At the r²SCAN level, a single Cl-for-O substitution in an amorphous oxide with cation composition In:Ga:Zn = 2:1:2 (at an O site originally bonded to Zn at 2.03 Å, Zn at 2.08 Å, In at 2.11 Å, In at 2.25 Å, Fermi level at the conduction band minimum, against ½Cl2 and ½O2) (remark: a learned potential made the glass; not checked against measurements; one site in one model; includes a lasting rearrangement of the glass) shows a defect formation energy, q = +1 of 0.10 eV.
According to transition-state theory on r2SCAN+rVV10, the reaction [C2H5O]* + Ru(tmm)(CO)3 → [C2H5O]Ru(tmm)(CO)2* + CO (Ru(tmm)(CO)3 = tricarbonyl(trimethylenemethane)ruthenium) at a full inhibitor layer of ethanol (bound by EtOH → C2H5O* + ½ H2; 4.2 per nm²), less one molecule per cell, on clean Pt(111) surface (1.67 nm² cell, gas at 10 Pa) (remark: not checked against measurements; with estimated vibrations) has a log10(ν / s⁻¹) of the reaction out of the adsorbed state at 250 °C of 11.8 and a log10(k/s⁻¹) from the adsorbed state at 250 °C of -4.1.